Calculated properties

We ran PBE+D3(BJ) on a (010)-oriented surface of Ag2S (Cmcm, orthorhombic) (14.8 Å film) and found that its electron affinity is 4.23 eV. Experimentally, Ag2S (P21/c) has an electron affinity of 3.66 eV. When the (010) surface of CsNC (Amm2) (17.2 Å film) is calculated with r²SCAN+D4, the electron affinity is 1.27 eV. We ran DFT (PBE) on a (11-20)-oriented surface of CoAgO2 (R-3m, rhombohedral) (8.5 Å film) and found that its electron affinity is 4.39 eV. We ran HSE06@PBE on a (100)-oriented surface of BSbO4 (I-4, tetragonal) (7.2 Å film) and found that its electron affinity is 3.18 eV.